According to r²SCAN+rVV10, a (210)-oriented surface of Be₄PoTe₃ (P4̄3m) has a surface energy of 0.91 J/m².
At the DFT-r2SCAN level, Pt₈Al (Cmmm) shows a net moment of 0.00 μB per atom.